First-principles data

r2SCAN gives Ba2Pd4Ga3Ge (P-4m2) an orbital-resolved DOS at EF for Ba 5d (eV⁻¹ per Ba atom) of 0.53, an orbital-resolved DOS at EF for Pd 4d (eV⁻¹ per Pd atom) of 0.25, an orbital-resolved DOS at EF for Ga 4s (eV⁻¹ per Ga atom) of 0.076, an orbital-resolved DOS at EF for Ga 4p (eV⁻¹ per Ga atom) of 0.61, an orbital-resolved DOS at EF for Ge 4s (eV⁻¹ per Ge atom) of 0.031 and an orbital-resolved DOS at EF for Ge 4p (eV⁻¹ per Ge atom) of 0.77.
r2SCAN gives YNi4Pd8 (I4/mmm) an orbital-resolved DOS at EF for Y 4d (eV⁻¹ per Y atom) of 0.24, an orbital-resolved DOS at EF for Ni 3d (eV⁻¹ per Ni atom) of 1.09 and an orbital-resolved DOS at EF for Pd 4d (eV⁻¹ per Pd atom) of 0.47.
r2SCAN predicts that SrZn11Ga (C2/m) has an orbital-resolved DOS at EF for Sr 4d (eV⁻¹ per Sr atom) of 0.51, an orbital-resolved DOS at EF for Zn 3d (eV⁻¹ per Zn atom) of 0.006, an orbital-resolved DOS at EF for Ga 4s (eV⁻¹ per Ga atom) of 0.037 and an orbital-resolved DOS at EF for Ga 4p (eV⁻¹ per Ga atom) of 0.25.
r2SCAN+U gives BaU4O10 (I4/mmm) an orbital-resolved DOS at EF for Ba 5d (eV⁻¹ per Ba atom) of 0.041, an orbital-resolved DOS at EF for U 6d (eV⁻¹ per U atom) of 0.011, an orbital-resolved DOS at EF for U 5f (eV⁻¹ per U atom) of 0.63 and an orbital-resolved DOS at EF for O 2p (eV⁻¹ per O atom) of 0.038.
r2SCAN gives Y2IrPd (P4/mmm) an orbital-resolved DOS at EF for Y 4d (eV⁻¹ per Y atom) of 0.48, an orbital-resolved DOS at EF for Ir 5d (eV⁻¹ per Ir atom) of 0.85 and an orbital-resolved DOS at EF for Pd 4d (eV⁻¹ per Pd atom) of 0.15.
r2SCAN gives La2CdIn (Fm-3m) an orbital-resolved DOS at EF for La 5d (eV⁻¹ per La atom) of 0.82, an orbital-resolved DOS at EF for La 4f (eV⁻¹ per La atom) of 0.070, an orbital-resolved DOS at EF for Cd 4d (eV⁻¹ per Cd atom) of 0.007, an orbital-resolved DOS at EF for In 5s (eV⁻¹ per In atom) of 0.034 and an orbital-resolved DOS at EF for In 5p (eV⁻¹ per In atom) of 0.14.
r2SCAN gives Sc2IrPd3Si4 (P-4m2) an orbital-resolved DOS at EF for Sc 3d (eV⁻¹ per Sc atom) of 0.80, an orbital-resolved DOS at EF for Pd 4d (eV⁻¹ per Pd atom) of 0.14, an orbital-resolved DOS at EF for Ir 5d (eV⁻¹ per Ir atom) of 0.34 and an orbital-resolved DOS at EF for Si 3p (eV⁻¹ per Si atom) of 0.25.
r2SCAN predicts that ScPdPt (P63/mmc) has an orbital-resolved DOS at EF for Sc 3d (eV⁻¹ per Sc atom) of 0.39, an orbital-resolved DOS at EF for Pd 4d (eV⁻¹ per Pd atom) of 0.11 and an orbital-resolved DOS at EF for Pt 5d (eV⁻¹ per Pt atom) of 0.15.
r2SCAN gives HfCoB4 (Pbam) an orbital-resolved DOS at EF for Hf 5d (eV⁻¹ per Hf atom) of 0.36, an orbital-resolved DOS at EF for Co 3d (eV⁻¹ per Co atom) of 0.93 and an orbital-resolved DOS at EF for B 2p (eV⁻¹ per B atom) of 0.12.
r2SCAN gives PtZn2Ga (P63/mmc) an orbital-resolved DOS at EF for Pt 5d (eV⁻¹ per Pt atom) of 0.12, an orbital-resolved DOS at EF for Zn 3d (eV⁻¹ per Zn atom) of 0.007, an orbital-resolved DOS at EF for Ga 4s (eV⁻¹ per Ga atom) of 0.048 and an orbital-resolved DOS at EF for Ga 4p (eV⁻¹ per Ga atom) of 0.39.
r2SCAN+rVV10 gives TlOsOBr4 (C2/m) an orbital-resolved DOS at EF for Tl 6s (eV⁻¹ per Tl atom) of 0.25, an orbital-resolved DOS at EF for Tl 6p (eV⁻¹ per Tl atom) of 0.023, an orbital-resolved DOS at EF for Os 5d (eV⁻¹ per Os atom) of 0.89, an orbital-resolved DOS at EF for O 2p (eV⁻¹ per O atom) of 0.18 and an orbital-resolved DOS at EF for Br 4p (eV⁻¹ per Br atom) of 0.28.
r2SCAN predicts that Y2NiAl4Ge2 (I4/mmm) has an orbital-resolved DOS at EF for Y 4d (eV⁻¹ per Y atom) of 0.61, an orbital-resolved DOS at EF for Ni 3d (eV⁻¹ per Ni atom) of 0.23, an orbital-resolved DOS at EF for Al 3p (eV⁻¹ per Al atom) of 0.14, an orbital-resolved DOS at EF for Ge 4s (eV⁻¹ per Ge atom) of 0.012 and an orbital-resolved DOS at EF for Ge 4p (eV⁻¹ per Ge atom) of 0.25.